Calculated properties

When Hf₂Si₂CGe₃ in Amm2 is calculated with PBE, the atomic volume is 20.3 Å3/atom.

When WHf₂SiO₈ in Pm (at 3 GPa) is calculated with vdW-DF-C09, the atomic volume is 10.9 Å3/atom.

When W₄Ti in R3̄m is calculated with SCAN, the atomic volume is 15.4 Å3/atom.

When CdZn₃Te₄ in R3m is calculated with PBE, the atomic volume is 31.2 Å3/atom.

We ran PBEsol on Ge₅C in P3m1 and found that its atomic volume is 19.2 Å3/atom.

When HgPbSeTe in R3m is calculated with PET-MAD-S 1.6 (machine-learned potential), the atomic volume is 38.1 Å3/atom.

We ran PBEsol on GeSi₂C₂Sn in Cm (-1% uniaxial strain along [001]) and found that its atomic volume is 15.0 Å3/atom.

We ran PBE on SnSiO4 in C2 (+3% biaxial strain in the (100) plane) and found that its atomic volume is 19.9 Å3/atom.

We ran PBE+D3(BJ) on ZrPI in P3m1 and found that its atomic volume is 26.3 Å3/atom.

We ran PBE on CrW₃C₂N₂ in Fmm2 (+2.4% biaxial strain in the (001) plane) and found that its atomic volume is 10.2 Å3/atom.

We ran MACE-MPA-0 (machine-learned potential) on GeSc₂Se₂Te₂ in I4̄m2 (at 3 GPa) and found that its atomic volume is 25.4 Å3/atom.

When ScAlN₂ in P4/mmm (-0.8% biaxial strain in the (110) plane) is calculated with PBEsol, the atomic volume is 9.8 Å3/atom.